Computed values

When the (100) surface of orthorhombic NiAl2 in Immm, No. 71 (6.2 Å film) is calculated with vdW-DF-cx, the calculated band gap is 0.00 eV.